| crystal | symmetry | theory | result |
|---|---|---|---|
| Rb2NpZrO6 (rubidium neptunium zirconium oxide) | Fm-3m | r²SCAN | E_f -2.98 eV atom⁻¹ |
| YbCoGaO4 (ytterbium cobalt gallium oxide) | R3m | r2SCAN+U shifted to the HSE06 gap | optical absorption edge at 1 μm⁻¹ (direct transitions only) 3.06 eV; theoretical E_onset − E_g 0.00 eV; optical absorption edge at 10 μm⁻¹ (direct transitions only) 3.24 eV; α at 589 nm (direct transitions only) 0.00 per μm; ideal PCE at 0.5 μm absorber thickness (direct transitions only) 3.9 % |
| KHg2InF8 | P-1 | r2SCAN shifted to the HSE06 gap | optical absorption edge at 1 μm⁻¹ (direct transitions only) 4.43 eV; theoretical E_onset − E_g 0.54 eV; optical absorption edge at 10 μm⁻¹ (direct transitions only) 5.57 eV; α at 589 nm (direct transitions only) 0.00 per μm; ideal PCE at 0.5 μm absorber thickness (direct transitions only) 0.0 % |
| NaGaSn2F8 | P-1 | r²SCAN | CBM effective mass 0.98 m_0 |
| CaYZnAl | P4mm | r²SCAN | volume 24.0 A^3/atom |
| Co-Ir compound CoIr | R-3m | r²SCAN | Fermi-level density of states 1.07 per eV per atom |
| Cu6GaGe (copper gallium germanide) | Pmm2 | r²SCAN | Fermi-level density of states 0.29 per eV per atom |
| FeAsSe | Pmn2_1 | r²SCAN | EFG V_zz (Fe) -8.86 ×10²¹ V/m²; asymmetry parameter of the electric field gradient at Fe 0.55; EFG V_zz (As) 23.0 ×10²¹ V/m²; asymmetry parameter of the electric field gradient at As 0.65; As quadrupolar coupling constant C_Q (absolute value) 173 MHz; highest pure quadrupole resonance frequency of arsenic 92.4 MHz |